First-principles data

LAK on r2SCAN geometries predicts that a Zn atom (bonded to 4 O; 3.35 Å from the defect) at interstitial H (charge -1; as a hydroxyl; nearest metals Ga at 2.4 Å, Zn at 2.5 Å, Zn at 2.6 Å, In at 2.7 Å and In at 2.8 Å) in amorphous InGaZnO4 (cooled at 3 K/ps) (remark: such values missed their lab check; a learned potential made the glass; metals trap two of the electrons, and in HSE06 such forms are almost never as stable as charge +1; includes a lasting rearrangement of the glass) has a quadrupole coupling C_Q of ⁶⁷Zn of 27.1 MHz.